rearranged form of bare monoclinic HfO2(001), then modified (O replaced by S: 2.8 per nm²), recoil ejection of S from the surface, kick along the outward normal to the S atom, which has 2 S-Hf bonds to the surface and is outermost, 1.06 nm² cell at 0 K, one trajectory after a recoil of 8.662 eV by r2SCAN molecular dynamics => maximum attractive force on the departing S atom 4.14 eV/Å, displacement of S along the outward surface normal at the maximum restoring force 1.16 Å, emission angle with respect to the normal at the moment the sulfur escapes the surface 12 degrees, parallel kinetic energy E$_∥$ of S on clearing the surface 0.03 eV, slab kinetic energy as the S atom clears the surface 0.21 eV, largest substrate-atom displacement u$_{max}$ at the instant the emitted S gets clear 0.19 Å